an optimally tuned hybrid predicts that magnesium orthosilicate (Fd-3m) has a calculated bandgap of 8.8 eV. In the lab, Mg2SiO4 (forsterite, Pnma) shows a band gap of 8.4 eV (single crystal).
r2SCAN gives NaPd4S8 (P-1) (no spin) a formation enthalpy of -0.4 eV atom⁻¹.
r2SCAN+rVV10 gives NiMn4O8 (R-3m) a formation enthalpy of -1.9 eV atom⁻¹.
HSE06 predicts that sodium nickel oxide (C2/c) has a calculated minimum direct band gap of 2.20 eV and a D_calc of 4.87 g/cm³. In the lab, NaNiO2 (monoclinic low-temperature form, C2/m) shows a density of 4.72 g/cm³.